formula & space group & functional & theoretical E_g [eV] \\
\hline
Z-phase TaCrN & P4/nmm & PBEsol & 0.00 \\